crystal & symmetry & system & functional & remark & result \\
\hline
α-quartz SiO2 & P3221 & Hf on Si's site, charge 0, atom: O with 1 Si at 1.61 Å and 1 Hf at 1.92 Å, 1.9 Å from the defect & r²SCAN & - & net Bader charge on O in the ground state -1.44 e; Δq_Bader(O) relative to the pristine bulk 0.18 e \\
hydroxylated monoclinic HfO₂(-111) surface (2.3 terminal OH/nm², 2.3 bridging OH/nm²) & - & surface O atom (bonded to 3 Hf, and to Hf of the adsorbate; 1.5 Å below the adsorbate-free surface's top heavy atom) beside the adsorbed product of the step O-H* + O-Hf(NEt2)3* → (O)2Hf(NEt2)2* + HNEt2 (earlier: Hf(NEt2)4 binds at O-H and loses NEt2 as HNEt2), adsorbed at a surface density of 0.76 × 10¹⁴ per cm² & r2SCAN on r2SCAN+rVV10 geometries & the product may have lower forms & O Bader charge (ground state) -1.37 e; Bader charge of O with the core hole (hole charge included) -0.83 e \\
β-Ga2O3 & C2/m & Ca on Ga's site, charge -1, on the Ga site with 6 O at 1.94 to 2.07 Å, atom: O with 2 Ga at 1.79 Å and 1 Ca at 2.16 Å, 2.2 Å from the defect & r²SCAN & - & net Bader charge on O in the ground state -1.33 e; Δq_Bader(O) relative to the pristine bulk -0.03 e \\
bixbyite In2O3 & Ia-3 & Al on In's site next to Si on In's site, charge +1, on the In site with 6 O at 2.18 Å and the In site with 6 O at 2.13 to 2.23 Å & r²SCAN & - & Bader charge on a single O atom at 3.6 Å from the defect centre, the higher of 2 distinct values there -1.27 e; net atomic charge from Bader analysis for one In atom 4.1 Å from the center of the defect 1.94 e; In Bader charge averaged over 2 atoms located 4.4 Å from the center of the defect 1.92 e; net atomic charge from Bader analysis for one O atom 4.5 Å from the center of the defect -1.27 e; net atomic charge from Bader analysis for one In atom 4.9 Å from the center of the defect 1.91 e; net atomic charge from Bader analysis for one In atom 5.1 Å from the center of the defect 1.93 e \\
fluorinated wurtzite ZnO(10-10), with 11.9 F per nm² & - & surface O atom (bonded to 3 Zn, and to Hf of the adsorbate; 1.7 Å below the adsorbate-free surface's top heavy atom) beside reacted HfCl4 (split into Cl3Hf (on F, O and Zn) and Cl (on Zn)), coverage 0.75 per nm² & r2SCAN on r2SCAN+rVV10 geometries & the surface is metastable, as it has a lower form; other products may be lower & O Bader charge (ground state) -1.26 e; Bader charge of O with the core hole (hole charge included) -0.80 e \\
hydroxylated alpha-phase Al₂O₃ (0001) with 15.3 × 10¹⁴ bridging OH groups per cm² & - & surface O atom (bonded to 2 Al, and to Hf of the adsorbate; level with the adsorbate-free surface's top heavy atom; one of 3 alike) beside the adsorbed product of the step O-H* + (O)2Hf(NEtMe)2* → (O)3Hf(NEtMe)* + HNEtMe (earlier: Hf(NEtMe)4 binds at O-H and loses NEtMe as HNEtMe, then the grafted group loses NEtMe as HNEtMe to another O-H), adsorbed at a surface density of 0.73 × 10¹⁴ per cm² & r2SCAN on r2SCAN+rVV10 geometries & the product may have lower forms & O Bader charge (ground state) -1.46 e; Bader charge of O with the core hole (hole charge included) -0.85 e; range (max − min) of O 1s shifts over like atoms in the initial-state approximation 0.23 eV \\
Ru(0001), with a quarter layer of O in hcp hollows (2×2) & - & O atom (bonded to C, and to 2 Ru of the surface; accepting an H bond from O) of intact adsorbed hexafluoroacetylacetone (enol), coverage 0.99 per nm² & r2SCAN on r2SCAN+rVV10 geometries & - & O Bader charge (ground state) -1.04 e; Bader charge of O with the core hole (hole charge included) -0.71 e; change in adsorbate Bader electron population from the ground state to the core-hole state (overestimates electron transfer) 0.70 \\
Ir(111) with one fcc-bound O atom per four top-layer Ir atoms (2×2 periodicity) & - & O atom (in C3H5O; bonded to C, and to Ir of the surface) of reacted EtCOOH (split into C3H5O (on Ir and O) and OH (on Ir)), adsorbed at a surface density of 0.98 × 10¹⁴ per cm² & r2SCAN on r2SCAN+rVV10 geometries & other products may be lower & O Bader charge (ground state) -1.12 e; Bader charge of O with the core hole (hole charge included) -0.71 e; change in adsorbate Bader electron population from the ground state to the core-hole state (overestimates electron transfer) 0.60 \\